Calculated properties

compound; symmetry; system; functional; result
LaAlTe3; I-4m2; -; DFT (PBE); volume 38 Å³ per atom
Ga4Sb3Bi; P-4m2, tetragonal; -; DFT (PBE); formation energy -0.1 eV per atom
Si2CGe; P3m1, trigonal; -; SCAN; density of states within about 0.4 eV of the Fermi level 0.179 states/eV per atom
2H-gallium monophosphide; -; +4.5% biaxial strain in the (11-20) plane; GFN1-xTB (tight binding); "energy relative to the unstrained cell 38.19 meV/atom; mean in-plane stress, positive in tension 5.661 GPa"